ordered PbSe0.4Te0.6(1 0 0) surface (I4/mmm, #139), thickness t = 4.5 Å
functional: HSE06 hybrid DFT
electron affinity: 3.27 eV

Ge3O4, (010) film, ~12 Å thick
functional: DFT (PBEsol)
electron affinity: 4.12 eV

Zn2CdSe3 (P21/m, #11), sheet, 1L
functional: r2SCAN+D4
electron affinity: 3.71 eV

CaMgF4 (C2/c), (110) surface, 9.6 Å film
functional: r2SCAN+D4
electron affinity: 0.61 eV

Zn2HgSSe2(1 0 0) surface (I-4m2, #119), thickness t = 8.0 Å
functional: AM05
electron affinity: 3.96 eV

Sc2S3(0 1 0) surface (Fddd, #70), thickness t = 5.1 Å
functional: DFT (PBEsol)
electron affinity: 4.16 eV

LiFeO3 (Pnna), (100) surface, 4.8 Å film
functional: HSE06 hybrid DFT
remark: not the ground state
electron affinity: 6.26 eV

Sn2Pb3Se2Te3(1 1 0) surface (C2/m, #12), thickness t = 8.3 Å
functional: DFT-LDA
electron affinity: 4.07 eV

CdZn4SeTe4 (Imm2), (100) surface, 6.4 Å film
functional: HSE06 hybrid DFT
electron affinity: 3.30 eV

TiRbSe2(0 0 1) surface (C2/c, #15), thickness t = 11.0 Å
functional: HSE06 hybrid DFT
electron affinity: 3.75 eV

AgCd2AlS4 (I-42m), (100) surface, 14.3 Å film
functional: r2SCAN+D3(BJ)-ATM
electron affinity: 4.95 eV

Ti2N2O(0 1 0) surface (Cmc21, #36), thickness t = 12.0 Å
functional: N12-SX
electron affinity: 2.14 eV

Cu2Ba2O3(1 0 0) surface (C2/m, #12), thickness t = 19.4 Å
functional: DFT (PBEsol)
electron affinity: 1.73 eV

SiSn (P-3m1), (10-10) surface, 11.0 Å film, hydrogen-capped
functional: DFT (PBEsol)
electron affinity: 3.79 eV

CaGe2P2 (R-3m, #166), sheet, 1L
functional: DFT-LDA
electron affinity: 4.10 eV

GaIn4P4As(1 0 0) surface (I-4m2, #119), thickness t = 6.2 Å
functional: DFT (PBEsol)
electron affinity: 4.77 eV

PdBaO3(10-10) surface (P63mc, #186), thickness t = 19.6 Å
functional: DFT-LDA
electron affinity: 2.27 eV

ZrCaP2(11-20) surface (R3m, #160), thickness t = 3.8 Å
functional: DFT-LDA
electron affinity: 4.16 eV

Mo3S2Se4, sheet
functional: BLYP
remark: doubtful
electron affinity: 3.60 eV

Ga3In3SSe5, Zn_Ga (next to 1 In, 2 S and 1 Se) in a sheet, 1 of 9 replaced
functional: BEEF-vdW
electron affinity: 5.71 eV

In4S2Se3Te, sheet
functional: PBEsol+D3(BJ)
remark: doubtful
electron affinity: 5.41 eV

GaAuS2(11-20) surface (R-3m, #166), thickness t = 3.6 Å
functional: r2SCAN meta-GGA
electron affinity: 3.66 eV

VInMgCl6(11-20) surface (P312, #149), thickness t = 9.5 Å
functional: r2SCAN+rVV10
electron affinity: 5.81 eV

Pb2CsCl5(1 0 0) surface (Immm, #71), thickness t = 8.7 Å
functional: r2SCAN+rVV10
electron affinity: 2.94 eV

HgCd2O3(11-20) surface (R-3m, #166), thickness t = 6.8 Å
functional: r2SCAN+rVV10
electron affinity: 4.44 eV

AgTlS (Pnma), (010) surface, 8.7 Å film
functional: DFT (PBEsol)
electron affinity: 3.79 eV

Sn3Zr2S7Se3 (Cm, #8), sheet, 1L
functional: DFT-LDA
electron affinity: 5.57 eV

CaRbBrI2(0 1 0) surface (P21/m, #11), thickness t = 6.9 Å
functional: PBEsol+D3(BJ)
electron affinity: 2.44 eV

CdPb2SeTe2(1 1 0) surface (C2/m, #12), thickness t = 8.3 Å
functional: HSE06 hybrid DFT
electron affinity: 3.32 eV

Ba2OsH6 (Fm-3m), (111) surface, 9.2 Å film
functional: DFT (PBEsol)
electron affinity: 0.98 eV

ZnCsAs(0 1 0) surface (C2/m, #12), thickness t = 6.3 Å
functional: TM
electron affinity: 2.74 eV

Cu2BeBr4(1 0 0) surface (I-42m, #121), thickness t = 5.6 Å
functional: r2SCAN meta-GGA
electron affinity: 2.86 eV